First-principles data

crystal  space group  system  method  remark  most positive stable charge [e]  lowest value of q among the stable charge states [e]
ordered inverse spinel zinc orthostannate  P4$_{1}$22  Sc incorporated on the Sn sublattice (Sc$_{Sn}$)  r2SCAN with HSE06 band edges  this method missed its lab check  1  -1